Relaxed structures from a DFT study of interstitial O near the interface of orthorhombic Hf0.5Zr0.5O2(100) on amorphous SiO2

They can include metastable forms and reference structures, such as a clean host or a free molecule. Learned potentials proposed many of the starting structures, and made any amorphous part.

A periodic cell (Hf25O175Si37Zr25, charge -2), relaxed in r2SCAN:
262
Lattice="11.3069 0 0 0.0483 11.343 0 0 0 25.8547" pbc="T T T"
O 9.694 7.985 0.023
O 11.195 10.251 0.035
O 6.729 1.067 0.147
O 2.888 6.006 0.143
O 4.967 7.635 0.224
O 9.31 1.878 0.276
O 0.366 6.788 0.305
O 7.278 8.842 0.252
O 4.886 4.122 0.384
O 2.447 10.916 0.378
Zr 2.41 1.836 0.973
Zr 9.118 4.123 0.958
Hf 1.112 4.985 0.98
Hf 3.571 9.312 1.086
Zr 11.301 8.598 1.216
Zr 4.647 5.836 1.309
Zr 6.838 10.697 1.281
Hf 10.461 0.606 1.444
Hf 5.904 2.783 1.356
Hf 8.23 7.397 1.412
O 8.8 10.74 1.727
O 4.25 1.598 1.771
O 10.921 3.678 1.819
O 6.602 6.189 1.854
O 1.879 8.435 1.862
O 7.683 3.319 2.423
O 2.019 3.402 2.433
O 5.318 10.078 2.401
O 0.938 1.081 2.459
O 3.168 5.575 2.636
O 8.896 5.606 2.582
O 4.174 7.893 2.642
O 9.909 7.923 2.571
O 6.479 1.02 2.724
O 11.033 10.235 2.683
O 0.682 6.121 2.915
O 5.278 4.049 2.98
O 7.483 8.677 2.956
O 3.014 10.708 3.009
O 9.779 1.617 3.097
Zr 4.603 0.513 3.636
Zr 0.252 2.849 3.635
Zr 2.433 7.333 3.636
Zr 7.066 5.116 3.666
Zr 9.274 9.695 3.745
Hf 7.938 1.815 4.025
Hf 3.419 4.078 4.024
Hf 10.303 6.3 4.035
Hf 5.653 8.589 3.971
Hf 1.262 10.877 3.992
O 3.479 1.987 4.428
O 10.32 4.235 4.502
O 5.827 6.528 4.461
O 1.22 8.786 4.468
O 8.077 11.099 4.505
O 0.5 1.279 5.031
O 5.067 10.335 5.032
O 7.285 3.558 5.06
O 2.747 5.81 5.109
O 9.558 8.093 5.063
O 1.67 3.553 5.216
O 8.473 5.824 5.235
O 3.921 8.081 5.213
O 6.158 1.304 5.29
O 10.715 10.382 5.263
O 9.151 2.007 5.739
O 4.675 4.241 5.693
O 0.187 6.522 5.702
O 6.95 8.798 5.669
O 2.488 11.077 5.688
Zr 2.298 1.799 6.303
Zr 9.1 4.074 6.328
Zr 4.569 6.351 6.289
Zr 0.057 8.636 6.29
Zr 6.853 10.909 6.302
Hf 10.354 0.633 6.644
Hf 8.101 7.427 6.632
Hf 3.664 9.674 6.622
Hf 5.848 2.884 6.676
Hf 1.349 5.127 6.671
O 10.939 3.958 7.139
O 6.424 6.206 7.125
O 1.934 8.547 7.082
O 8.681 10.802 7.146
O 4.143 1.728 7.159
O 0.837 1.112 7.603
O 9.888 7.944 7.64
O 7.622 3.437 7.738
O 3.128 5.653 7.678
O 5.415 10.235 7.676
O 4.343 7.938 7.77
O 11.027 10.218 7.822
O 6.555 1.154 7.893
O 1.969 3.383 7.907
O 8.768 5.694 7.885
O 0.711 6.234 8.331
O 7.5 8.557 8.332
O 3.056 10.772 8.338
O 9.753 1.753 8.376
O 5.227 3.968 8.411
Zr 2.494 7.438 8.843
Zr 9.217 9.717 8.918
Zr 4.777 0.636 8.969
Zr 0.167 2.887 8.981
Zr 6.957 5.205 8.953
Hf 10.208 6.437 9.238
Hf 1.228 10.813 9.168
Hf 5.675 8.711 9.333
Hf 7.91 1.94 9.371
Hf 3.376 4.01 9.378
O 1.118 8.743 9.597
O 10.276 4.369 9.786
O 5.827 6.644 9.823
O 3.45 1.907 9.888
O 8.315 11.288 9.953
O 0.557 1.204 10.112
O 3.785 8.226 10.235
O 9.58 8.156 10.24
O 2.702 5.828 10.256
O 5.111 10.442 10.291
O 10.704 10.372 10.375
O 6.178 1.395 10.46
O 7.293 3.719 10.468
O 8.368 6.003 10.496
O 1.586 3.529 10.616
O 4.571 4.151 11.017
O 7.032 8.978 11.017
O 9.227 2.228 11.064
O 11.272 6.546 11.074
O 2.249 10.866 11.066
Zr 4.402 6.448 11.389
Zr 0.11 8.647 11.44
Zr 2.166 1.565 11.484
Zr 9.087 4.287 11.505
Hf 9.996 0.433 11.652
Zr 6.713 11.055 11.658
Hf 8.121 7.541 11.998
Hf 1.306 5.409 12.051
O 1.843 8.206 12.18
Hf 5.895 3.434 12.344
Hf 3.406 9.496 12.315
O 0.249 1.534 12.614
O 10.918 4.101 12.564
O 5.994 5.624 12.583
O 4.644 7.988 12.561
O 8.445 11.179 12.592
O 3.198 5.723 12.858
O 9.766 8.275 12.908
O 10.967 10.37 12.947
O 3.423 1.057 12.981
O 6.045 1.461 13.024
O 8.841 5.803 13.011
O 5.205 10.532 13.104
O 1.908 3.326 13.292
O 7.837 3.637 13.332
Si 0.303 2.924 13.404
O 6.991 7.748 13.618
Si 4.806 0.659 13.736
O 4.518 3.442 13.777
O 1.158 6.057 13.858
Si 5.94 6.558 14.011
Si 10.298 9.355 14.024
O 2.683 9.803 14.164
Si 8.2 4.963 14.263
Si 3.087 3.532 14.491
Si 2.814 6.255 14.484
O 4.53 6.599 14.731
O 11.079 2.777 14.873
O 0.246 8.805 14.854
O 6.888 5.575 14.964
O 9.126 9.635 15.119
Si 1.833 8.957 15.238
O 2.805 4.841 15.339
O 4.809 0.769 15.379
O 2.799 2.312 15.536
O 9.275 4.917 15.478
O 2.422 7.504 15.477
O 0.316 0.388 15.968
Si 11.069 1.877 16.195
Si 4.09 1.843 16.381
O 9.576 7.418 16.502
O 9.512 1.71 16.592
O 5.016 3.176 16.596
Si 9.19 8.993 16.619
O 1.733 9.684 16.72
Si 9.589 5.829 16.785
Si 0.486 10.601 17.14
O 0.552 2.72 17.327
O 7.487 3.11 17.368
O 10.966 5.221 17.385
O 7.754 9.159 17.41
O 10.38 9.802 17.389
Si 6.015 3.602 17.782
O 3.689 1.377 17.899
Si 8.726 2.242 17.886
O 8.568 5.571 17.997
Si 11.155 3.854 18.234
O 6.046 5.168 18.218
O 0.699 0.107 18.508
O 8.192 0.958 18.698
O 9.757 3.165 18.747
Si 7.07 8.914 18.879
Si 7.343 5.818 18.979
O 5.584 2.727 19.08
O 5.459 9.037 19.189
O 7.35 7.389 19.298
Si 4.267 1.837 19.359
O 0.764 4.198 19.499
O 1.314 6.851 19.714
O 0.652 9.376 19.946
O 7.769 9.973 19.882
Si 8.47 0.05 19.996
Si 0.321 10.943 19.978
O 4.708 0.512 20.151
O 10.07 11.139 20.234
O 3.329 2.661 20.421
O 7.522 5.07 20.405
Si 1.22 5.402 20.441
O 3.113 8.687 20.469
Si 1.564 8.22 20.551
Si 4.72 8.775 20.629
O 2.692 5.116 21.007
O 1.027 0.407 21.141
O 5.13 4.359 21.223
O 7.964 0.875 21.263
O 5.25 7.43 21.36
Si 3.623 3.898 21.466
Si 4.706 0.15 21.732
Si 6.641 4.623 21.683
O 0.209 5.525 21.704
O 5.108 9.927 21.711
O 0.995 7.993 22.06
O 7.273 3.259 22.253
O 3.281 0.379 22.395
Si 7.247 1.665 22.435
Si 1.711 0.64 22.573
O 5.746 1.078 22.554
O 6.566 5.768 22.832
Si 0.454 6.663 22.838
Si 5.514 7.005 22.905
O 1.428 2.131 23.14
O 3.432 3.645 23.059
O 4.135 6.652 23.655
O 10.406 6.79 23.696
O 1.225 10.92 23.681
O 8.098 1.393 23.787
O 1.65 6.276 23.828
O 6.204 8.214 23.756
Si 2.53 2.84 24.15
Si 2.869 6.959 24.665
O 3.312 1.71 24.976
O 2.717 8.491 25.143
Si 7.93 1.904 25.289
Si 10.205 6.447 25.288
Si 5.894 8.672 25.262
Si 1.14 11.093 25.272
O 1.883 3.584 25.49
O 10.7 4.805 25.532
O 7.444 3.409 25.632
O 5.22 10.1 25.63
O 0.587 1.219 25.781
O 8.65 5.899 25.816

A periodic cell (Hf25O175Si37Zr25, charge -2), relaxed in r2SCAN:
262
Lattice="11.3069 0 0 0.0483 11.343 0 0 0 25.8547" pbc="T T T"
O 9.693 7.987 0.011
O 11.19 10.257 0.031
O 6.731 1.07 0.14
O 2.887 6.008 0.132
O 4.949 7.648 0.212
O 7.27 8.844 0.241
O 9.312 1.883 0.274
O 0.367 6.793 0.299
O 4.888 4.13 0.372
O 2.446 10.921 0.367
Zr 2.404 1.842 0.973
Zr 9.118 4.13 0.958
Hf 1.115 4.997 0.997
Hf 3.563 9.313 1.082
Zr 11.296 8.602 1.21
Hf 5.901 2.789 1.348
Zr 4.642 5.843 1.3
Zr 6.837 10.702 1.279
Hf 10.459 0.61 1.447
Hf 8.227 7.4 1.404
O 8.799 10.745 1.721
O 4.248 1.602 1.757
O 10.918 3.69 1.826
O 6.599 6.195 1.838
O 1.873 8.438 1.855
O 7.679 3.319 2.415
O 2.01 3.403 2.437
O 5.309 10.077 2.386
O 0.934 1.086 2.461
O 3.146 5.572 2.606
O 8.89 5.612 2.58
O 4.166 7.891 2.64
O 9.905 7.925 2.565
O 6.477 1.022 2.717
O 11.031 10.237 2.682
O 0.672 6.128 2.916
O 7.479 8.683 2.946
O 5.271 4.058 2.969
O 3.007 10.711 3.007
O 9.782 1.622 3.099
Zr 4.597 0.515 3.628
Zr 0.244 2.863 3.644
Zr 2.424 7.332 3.632
Zr 7.062 5.119 3.66
Zr 9.278 9.686 3.745
Hf 7.942 1.818 4.022
Hf 3.414 4.085 4.012
Hf 10.295 6.298 4.046
Hf 5.654 8.589 3.963
Hf 1.256 10.888 3.994
O 3.469 1.994 4.408
O 5.828 6.53 4.445
O 10.312 4.239 4.513
O 1.225 8.794 4.467
O 8.081 11.093 4.494
O 0.495 1.295 5.042
O 7.282 3.558 5.045
O 5.063 10.338 5.012
O 2.745 5.81 5.078
O 9.548 8.09 5.065
O 1.669 3.568 5.228
O 8.459 5.824 5.233
O 3.925 8.079 5.217
O 6.18 1.292 5.277
O 10.718 10.387 5.267
O 9.148 2.01 5.749
O 4.663 4.246 5.696
O 0.182 6.526 5.709
O 6.936 8.785 5.668
O 2.453 11.086 5.701
Zr 2.304 1.834 6.312
Zr 4.558 6.361 6.292
Zr 0.062 8.631 6.293
Zr 6.865 10.9 6.288
Zr 9.076 4.09 6.362
Hf 10.373 0.649 6.632
Hf 5.843 2.865 6.643
Hf 8.083 7.396 6.649
Hf 3.63 9.668 6.594
Hf 1.379 5.148 6.694
O 4.157 1.64 7.05
O 6.383 6.172 7.149
O 1.92 8.499 7.078
O 8.706 10.828 7.131
O 10.94 3.987 7.167
O 0.847 1.154 7.629
O 3.12 5.77 7.63
O 9.879 7.954 7.639
O 5.397 10.263 7.634
O 7.571 3.448 7.716
O 4.295 8.012 7.833
O 11.06 10.24 7.838
O 6.543 1.149 7.903
O 8.742 5.691 7.874
O 2.024 3.469 7.953
O 7.507 8.627 8.292
O 3.051 10.649 8.34
O 9.76 1.775 8.384
O 5.133 3.788 8.421
O 0.73 6.272 8.359
Zr 4.71 0.616 8.904
Zr 2.513 7.438 8.873
Zr 9.224 9.746 8.89
Zr 0.202 2.908 8.979
Zr 6.73 5.174 9.078
Hf 10.173 6.401 9.194
Hf 1.247 10.884 9.186
Hf 7.931 1.921 9.317
Hf 5.697 8.803 9.274
O 3.095 1.64 9.552
Hf 3.453 3.846 9.624
O 1.195 8.78 9.623
O 5.756 6.818 9.663
O 10.29 4.369 9.83
O 8.222 11.272 9.886
O 0.496 1.225 10.187
O 9.596 8.147 10.227
O 2.766 5.788 10.294
O 5.112 10.514 10.285
O 7.372 3.64 10.389
O 10.693 10.374 10.377
O 6.129 1.481 10.539
O 8.369 5.972 10.452
O 3.86 8.282 10.515
O 1.495 3.557 10.622
O 5.14 4.709 10.762
O 7.039 9.02 10.935
O 0.035 6.574 11.028
O 9.197 2.2 11.143
O 2.201 10.82 11.126
O 3.837 2.853 11.408
Zr 4.469 6.561 11.437
Zr 0.181 8.684 11.437
Zr 2.244 1.566 11.522
Zr 9.021 4.275 11.527
Hf 10.117 0.472 11.678
Zr 6.777 11.022 11.652
Hf 8.241 7.608 11.839
Hf 1.254 5.293 11.861
Hf 5.75 3.085 12.034
O 6.402 6.54 12.171
O 1.869 8.297 12.328
Hf 3.355 9.647 12.405
O 10.879 4.019 12.544
O 8.515 11.171 12.534
O 0.351 1.507 12.68
O 3.055 5.841 12.856
O 9.918 8.232 12.88
O 3.41 0.73 13.04
O 8.789 5.863 13.023
O 11.031 10.374 12.985
O 6.045 1.312 13.084
O 5.273 10.374 13.149
O 7.396 3.889 13.2
O 4.615 7.848 13.226
O 1.929 3.333 13.32
Si 0.326 2.917 13.436
Si 6.122 7.367 13.592
O 7.335 8.385 13.568
O 4.621 3.504 13.734
Si 4.832 0.49 13.796
O 0.824 5.906 13.78
Si 10.358 9.317 14.018
Si 7.768 5.208 14.125
Si 2.303 6.156 14.335
O 2.709 9.875 14.286
Si 3.199 3.563 14.428
O 6.479 6.123 14.624
O 11.062 2.728 14.894
O 0.292 8.735 14.873
O 9.22 9.65 15.132
O 2.875 4.926 15.229
Si 1.861 8.926 15.245
O 2.531 7.45 15.26
O 4.82 0.7 15.429
O 2.883 2.373 15.503
O 8.634 5.004 15.494
O 0.369 0.302 15.99
Si 11.092 1.789 16.197
Si 4.13 1.844 16.374
O 9.498 7.374 16.454
O 9.536 1.604 16.606
O 5.072 3.167 16.585
Si 9.203 8.968 16.61
Si 9.382 5.78 16.705
O 1.752 9.539 16.773
O 10.783 5.018 17.028
Si 0.521 10.51 17.168
O 0.57 2.65 17.324
O 7.518 3.083 17.367
O 7.77 9.167 17.41
O 10.416 9.712 17.42
Si 6.054 3.584 17.788
O 3.699 1.4 17.89
Si 8.732 2.178 17.874
Si 11.097 3.836 18.104
O 8.641 5.584 18.121
O 6.097 5.161 18.184
O 0.754 0.036 18.514
O 8.134 0.927 18.688
O 9.765 3.106 18.724
Si 7.08 8.927 18.882
Si 7.347 5.821 19.017
O 5.589 2.741 19.09
O 5.469 9.082 19.187
O 0.683 4.378 19.311
O 7.313 7.395 19.296
Si 4.267 1.85 19.358
O 1.326 6.931 19.694
O 7.808 9.95 19.902
Si 8.453 0.056 20.003
Si 0.316 10.973 19.998
O 0.589 9.399 20.059
O 4.707 0.531 20.157
O 10.068 11.235 20.202
O 3.31 2.667 20.404
O 7.487 5.08 20.44
Si 1.18 5.462 20.365
O 3.109 8.762 20.453
Si 1.572 8.264 20.585
Si 4.719 8.815 20.624
O 2.637 5.1 20.929
O 1.016 0.465 21.14
O 5.087 4.384 21.215
O 7.925 0.88 21.261
O 5.227 7.455 21.346
Si 3.578 3.914 21.445
O 0.185 5.555 21.643
Si 4.694 0.171 21.741
Si 6.592 4.63 21.706
O 5.115 9.952 21.716
O 1.057 7.973 22.097
O 7.228 3.267 22.265
O 3.263 0.393 22.39
Si 7.227 1.672 22.446
Si 1.697 0.666 22.58
O 5.726 1.092 22.576
O 6.519 5.781 22.843
Si 0.457 6.64 22.83
Si 5.482 7.031 22.898
O 3.386 3.678 23.04
O 1.408 2.153 23.15
O 4.097 6.681 23.628
O 10.408 6.776 23.684
O 6.183 8.231 23.745
O 1.211 10.934 23.674
O 8.1 1.402 23.781
O 1.636 6.219 23.827
Si 2.514 2.863 24.154
Si 2.839 6.957 24.655
O 3.307 1.73 24.963
O 2.68 8.488 25.132
Si 7.933 1.91 25.288
Si 10.206 6.446 25.282
Si 5.883 8.684 25.256
Si 1.134 11.098 25.27
O 1.876 3.593 25.502
O 10.7 4.808 25.536
O 7.445 3.414 25.625
O 5.21 10.111 25.622
O 0.585 1.224 25.781
O 8.649 5.902 25.809

A periodic cell (Hf25O175Si37Zr25, charge -1, net moment 1 μB), relaxed in r2SCAN:
262
Lattice="11.3069 0 0 0.0483 11.343 0 0 0 25.8547" pbc="T T T"
O 9.689 7.98 0.01
O 11.195 10.255 0.033
O 6.744 1.049 0.16
O 2.874 6 0.153
O 4.941 7.644 0.224
O 7.266 8.829 0.244
O 9.318 1.873 0.281
O 0.353 6.776 0.308
O 4.878 4.105 0.396
O 2.452 10.916 0.379
Zr 2.421 1.834 0.968
Zr 9.124 4.111 0.954
Hf 1.099 4.978 0.98
Hf 3.56 9.302 1.088
Zr 11.304 8.595 1.197
Zr 4.647 5.83 1.297
Zr 6.846 10.678 1.288
Hf 10.474 0.6 1.444
Hf 5.912 2.768 1.361
Hf 8.234 7.386 1.4
O 8.811 10.729 1.734
O 4.256 1.58 1.774
O 10.931 3.67 1.826
O 6.603 6.178 1.842
O 1.87 8.431 1.884
O 7.697 3.303 2.42
O 5.325 10.068 2.411
O 0.953 1.07 2.46
O 2.036 3.392 2.457
O 8.909 5.596 2.573
O 9.92 7.911 2.558
O 6.486 1.007 2.742
O 3.203 5.566 2.654
O 4.169 7.896 2.655
O 11.048 10.224 2.689
O 0.71 6.111 2.918
O 7.491 8.674 2.943
O 5.295 4.018 2.994
O 3.024 10.702 3.021
O 9.799 1.609 3.099
Zr 4.61 0.496 3.634
Zr 0.276 2.835 3.635
Zr 2.44 7.32 3.638
Zr 7.076 5.099 3.653
Zr 9.285 9.68 3.732
Hf 7.96 1.802 4.021
Hf 3.443 4.066 4.029
Hf 10.325 6.284 4.023
Hf 5.661 8.58 3.969
Hf 1.271 10.869 3.996
O 5.835 6.52 4.447
O 3.519 1.976 4.462
O 10.355 4.227 4.501
O 1.26 8.784 4.496
O 8.104 11.088 4.517
O 0.525 1.267 5.033
O 7.304 3.539 5.043
O 9.589 8.071 5.047
O 5.079 10.331 5.046
O 2.776 5.801 5.123
O 1.706 3.539 5.248
O 8.493 5.799 5.202
O 6.196 1.281 5.337
O 3.951 8.081 5.255
O 10.73 10.361 5.271
O 6.984 8.801 5.639
O 9.19 1.997 5.722
O 4.698 4.234 5.714
O 0.224 6.509 5.704
O 2.504 11.076 5.714
Zr 2.337 1.793 6.323
Zr 9.128 4.054 6.306
Zr 4.593 6.342 6.289
Zr 0.092 8.622 6.295
Zr 6.873 10.878 6.298
Hf 10.383 0.618 6.624
Hf 8.144 7.405 6.576
Hf 3.679 9.688 6.638
Hf 5.862 2.862 6.676
Hf 1.402 5.122 6.68
O 10.985 3.981 7.143
O 6.45 6.197 7.073
O 1.956 8.586 7.139
O 4.158 1.714 7.224
O 8.689 10.82 7.176
O 0.86 1.098 7.595
O 9.911 7.931 7.619
O 7.628 3.424 7.685
O 3.185 5.656 7.707
O 5.443 10.23 7.704
O 8.808 5.672 7.83
O 4.323 7.973 7.834
O 11.029 10.203 7.842
O 6.551 1.143 7.987
O 2.014 3.394 7.99
O 7.519 8.525 8.239
O 9.786 1.788 8.318
O 0.801 6.292 8.325
O 5.248 3.938 8.432
O 3.11 10.803 8.409
Zr 6.962 5.219 8.911
Zr 2.561 7.437 8.894
Zr 9.164 9.725 8.928
Zr 0.154 2.879 8.966
Zr 4.819 0.634 9.055
Hf 1.239 10.804 9.142
Hf 10.264 6.419 9.152
Hf 5.721 8.715 9.286
Hf 7.947 1.944 9.364
Hf 3.473 4.028 9.425
O 5.741 6.633 9.684
O 1.237 8.747 9.657
O 10.399 4.421 9.775
O 8.428 11.338 9.982
O 0.673 1.215 10.098
O 3.588 1.973 10.06
O 9.687 8.137 10.209
O 7.36 3.724 10.334
O 2.756 5.827 10.287
O 8.432 6.01 10.381
O 5.191 10.441 10.359
O 10.751 10.363 10.373
O 3.911 8.211 10.5
O 6.279 1.428 10.671
O 1.652 3.542 10.696
O 7.278 9.059 10.683
O 9.418 2.268 10.889
O 0.048 6.557 11.035
O 4.77 4.378 11.099
O 2.213 10.84 11.106
Zr 2.168 1.562 11.534
Zr 9.082 4.297 11.481
Zr 4.475 6.457 11.479
Zr 0.178 8.679 11.458
Hf 10.008 0.453 11.604
Hf 8.294 7.602 11.732
Hf 1.268 5.279 11.88
Zr 6.775 10.865 11.85
O 6.398 6.72 12.171
Hf 6.005 3.084 12.274
O 1.859 8.286 12.337
Hf 3.311 9.651 12.431
O 10.883 4.055 12.513
O 0.236 1.503 12.609
O 8.484 11.338 12.628
O 8.035 3.065 12.771
O 3.053 5.857 12.882
O 9.875 8.159 12.9
O 3.34 0.757 13.015
O 8.619 5.806 12.996
O 10.936 10.326 12.953
O 6.016 1.268 13.195
O 4.553 7.949 13.167
O 7.213 8.86 13.161
O 5.16 10.408 13.244
O 1.816 3.277 13.335
Si 0.208 2.89 13.414
O 4.334 3.181 13.516
Si 6.12 7.734 13.482
O 6.623 4.335 13.819
O 0.826 5.879 13.802
Si 4.726 0.542 13.852
Si 10.307 9.277 14.024
Si 7.632 5.511 14.277
O 2.635 9.887 14.292
Si 3.078 3.471 14.427
Si 2.3 6.138 14.361
O 6.666 6.798 14.703
O 10.943 2.703 14.866
O 0.254 8.707 14.86
O 9.15 9.578 15.127
O 2.916 4.883 15.193
O 2.512 7.444 15.272
Si 1.815 8.914 15.256
O 4.691 0.71 15.479
O 2.762 2.361 15.573
O 8.546 5.217 15.579
O 0.356 0.323 15.979
Si 11.019 1.785 16.187
Si 4.033 1.861 16.433
O 9.478 1.556 16.618
O 4.988 3.186 16.584
O 9.552 7.441 16.612
Si 9.17 9.015 16.661
Si 9.374 5.854 16.809
O 1.697 9.532 16.775
O 10.749 5.025 17.041
Si 0.504 10.549 17.172
O 0.498 2.658 17.3
O 7.464 3.083 17.318
O 7.727 9.207 17.435
O 10.366 9.819 17.418
Si 6.012 3.605 17.762
O 3.644 1.413 17.948
Si 8.661 2.171 17.861
Si 11.037 3.828 18.111
O 6.096 5.182 18.156
O 8.654 5.6 18.222
O 0.774 0.047 18.524
O 8.037 0.945 18.695
O 9.698 3.098 18.708
Si 7.032 8.948 18.905
Si 7.313 5.835 19.047
O 5.549 2.787 19.081
O 5.42 9.098 19.199
O 0.627 4.35 19.325
O 7.262 7.412 19.304
Si 4.254 1.873 19.394
O 1.251 6.919 19.687
O 7.761 9.968 19.928
Si 8.41 0.076 19.998
Si 0.283 10.978 19.991
O 0.534 9.399 20.059
O 10.033 11.265 20.133
O 4.75 0.57 20.185
O 3.28 2.668 20.434
Si 1.13 5.45 20.364
O 3.055 8.741 20.435
O 7.431 5.088 20.466
Si 1.515 8.254 20.573
Si 4.662 8.809 20.628
O 2.597 5.107 20.917
O 0.964 0.454 21.157
O 5.044 4.398 21.234
O 7.926 0.903 21.272
O 5.182 7.454 21.354
Si 3.536 3.93 21.456
Si 6.547 4.63 21.732
O 0.156 5.535 21.659
O 5.04 9.943 21.727
Si 4.683 0.173 21.759
O 1.024 7.961 22.093
O 7.172 3.262 22.294
O 3.243 0.438 22.371
Si 7.213 1.667 22.465
Si 1.673 0.666 22.578
O 5.731 1.044 22.626
Si 0.434 6.63 22.831
O 6.481 5.783 22.868
Si 5.449 7.037 22.903
O 3.341 3.7 23.052
O 1.375 2.146 23.164
O 4.07 6.691 23.648
O 10.385 6.767 23.687
O 6.157 8.239 23.746
O 1.225 10.921 23.679
O 8.106 1.403 23.79
O 1.608 6.222 23.845
Si 2.491 2.855 24.153
Si 2.812 6.951 24.673
O 3.3 1.727 24.959
O 2.65 8.479 25.167
Si 7.937 1.895 25.297
Si 10.194 6.436 25.28
Si 5.875 8.678 25.261
Si 1.145 11.091 25.271
O 1.868 3.581 25.511
O 10.696 4.793 25.531
O 7.441 3.397 25.642
O 5.207 10.103 25.646
O 0.595 1.217 25.787
O 8.645 5.887 25.812
